First-principles data

PdGeO4 (space group #12) | r2SCAN+rVV10 and r2SCAN | frequency of the most intense IR-active phonon: 438 cm^-1 | highest infrared intensity among the vibrational modes: 1351 km/mol | ΣI_IR: 3799 km/mol | maximum polar LO phonon wavenumber: 678 cm^-1
NbO2 (space group #14) | r2SCAN | frequency of the most intense IR-active phonon: 456 cm^-1 | highest infrared intensity among the vibrational modes: 789 km/mol | ΣI_IR: 4499 km/mol | maximum polar LO phonon wavenumber: 743 cm^-1
monoclinic ZrO2 (space group #14) | r2SCAN | frequency of the most intense IR-active phonon: 310 cm^-1 | highest infrared intensity among the vibrational modes: 812 km/mol | ΣI_IR: 3784 km/mol | maximum polar LO phonon wavenumber: 806 cm^-1; vs measured: ZrO2 (fluorite, Fm-3m): zone-centre LO phonon 680 cm⁻¹
LaI3 (space group #63) | r2SCAN+rVV10 and r2SCAN | frequency of the most intense IR-active phonon: 110 cm^-1 | highest infrared intensity among the vibrational modes: 214 km/mol | ΣI_IR: 442 km/mol | maximum polar LO phonon wavenumber: 160 cm^-1
ZnSn2F6 (space group P21/c) | r2SCAN | frequency of the most intense IR-active phonon: 354 cm^-1 | highest infrared intensity among the vibrational modes: 337 km/mol | ΣI_IR: 2429 km/mol | maximum polar LO phonon wavenumber: 487 cm^-1
CuHg2BS4 (space group #82) | r2SCAN | frequency of the most intense IR-active phonon: 573 cm^-1 | highest infrared intensity among the vibrational modes: 1361 km/mol | ΣI_IR: 2929 km/mol | maximum polar LO phonon wavenumber: 613 cm^-1
Mg4ZnSe5 (space group #160) | r2SCAN+rVV10 and r2SCAN | frequency of the most intense IR-active phonon: 282 cm^-1 | highest infrared intensity among the vibrational modes: 758 km/mol | ΣI_IR: 2617 km/mol | maximum polar LO phonon wavenumber: 348 cm^-1
MgSc2SnO6 (space group #146) | r2SCAN | frequency of the most intense IR-active phonon: 443 cm^-1 | highest infrared intensity among the vibrational modes: 2255 km/mol | ΣI_IR: 9088 km/mol | maximum polar LO phonon wavenumber: 718 cm^-1
α-LiGaO2 (space group R-3m) | r2SCAN | frequency of the most intense IR-active phonon: 337 cm^-1 | highest infrared intensity among the vibrational modes: 1604 km/mol | ΣI_IR: 2534 km/mol | maximum polar LO phonon wavenumber: 681 cm^-1
BaSe2F10 (space group #15) | r2SCAN+rVV10 and r2SCAN | frequency of the most intense IR-active phonon: 334 cm^-1 | highest infrared intensity among the vibrational modes: 898 km/mol | ΣI_IR: 4237 km/mol | maximum polar LO phonon wavenumber: 662 cm^-1
Be2Si2AsP3 (space group C2) | r2SCAN | frequency of the most intense IR-active phonon: 560 cm^-1 | highest infrared intensity among the vibrational modes: 615 km/mol | ΣI_IR: 2386 km/mol | maximum polar LO phonon wavenumber: 606 cm^-1
Zr2Ni2GaSb (space group #122) | r2SCAN | frequency of the most intense IR-active phonon: 232 cm^-1 | highest infrared intensity among the vibrational modes: 676 km/mol | ΣI_IR: 1863 km/mol | maximum polar LO phonon wavenumber: 267 cm^-1